Crystal  Space group  Case  Functional  Remark  Energy of substitution [eV]
TiMo3Se2Te6  P3m1  Cl-on-Te substitution (site 1 of 6), sublattice concentration 1/18  r²SCAN+rVV10  -  -0.02
H3Sn2PCO3Cl2  P-1  Si-on-P substitution, sublattice concentration 1/4  rVV10  -  0.85
TiSiC2  P63mc  Ga-on-Si substitution, sublattice concentration 1/8  AM05  doubtful: it includes the strain energy of another functional's geometry  2.11
monoclinic ZnMoO4  -  H-on-O substitution (2-fold site), sublattice concentration 1/16  BEEF-vdW  doubtful: it includes the strain energy of another functional's geometry  3.24
Cu2BiO4  C2/c  Si substituting for Bi, 1 in 4  MACE-MPA-0 (machine-learned potential)  -  -1.46
ordered InP0.5Sb0.5  Pm  Cd-on-In substitution (site 4 of 6), sublattice concentration 1/12  r2SCAN  doubtful  0.57
Ta3V2CN4  P-6m2  Ti-on-Ta substitution (site 1 of 2), sublattice concentration 1/12  HSE06  -  -0.16
MgCuSnS4  Imma  Sb-on-Mg substitution, sublattice concentration 1/4  PBEsol  -  0.82
Cd2SnSiAs4  I-4  Ta-on-Sn substitution, sublattice concentration 1/4  PBEsol  -  1.32
NiAs-type TiSe  -  Bi-on-Ti substitution, sublattice concentration 1/18  HSE06  -  5.01
Zr6BiSb  Pm-3  Cd-on-Bi substitution, sublattice concentration 1/4  r2SCAN  -  0.71
LaCuNiGe2  Cmme  Al-on-Ge substitution (5-fold site), sublattice concentration 1/12  PBEsol  -  0.79
MgIn2GeN4  I-42m  Sb-on-Mg substitution, sublattice concentration 1/4  PBEsol  -  4.53
KLiZnO2  C2/m  Cd-on-Zn substitution, sublattice concentration 1/6  PBEsol+D3(BJ)  doubtful: it includes the strain energy of another functional's geometry  1.28
B-Ta2O5  -  Ir-on-Ta substitution, sublattice concentration 1/8  r2SCAN  -  9.01
HfWSi  Pnma  As substituting for Si, 1 in 8  PET-OMat-S (machine-learned potential)  -  0.39
Sc6InAl5  C2/m  Si-on-Al substitution (site 3 of 3), sublattice concentration 1/10  PBEsol  -  -0.12
Pd5CuAs  P4/mmm  Al-on-As substitution, sublattice concentration 1/4  PBEsol  -  -0.32
SnGe11  P1  Sb substituting for Ge (site 9 of 11), 1 in 33  HSE06  -  0.88
Y3Fe2Ge7  P2/m  Si-on-Ge substitution (site 4 of 4), sublattice concentration 1/14  HSE06  -  -0.21
Zr2InGa2  P4/mbm  Al-on-Ga substitution, sublattice concentration 1/12  PBEsol  -  0.40
ε-Fe5Al8  -  Sn-on-Fe substitution (12-fold site), sublattice concentration 1/10  r²SCAN+rVV10  doubtful: it includes the strain energy of another functional's geometry  2.50
A15 V3Au  Pm-3n  Ta-on-Au substitution, sublattice concentration 1/8  PET-MAD-S 1.6 (machine-learned potential)  -  0.16
Cd5Zn2Se3Te4  P1  Al substituting for Cd (site 5 of 5), 1 in 10  r2SCAN  -  0.83